{"compound": "L12 Zr3Al", "method": "PET-MAD-S 1.6 (machine-learned potential)", "energy of mixing from Zr and Al in the Fm-3m structure [meV/atom]": -362.4}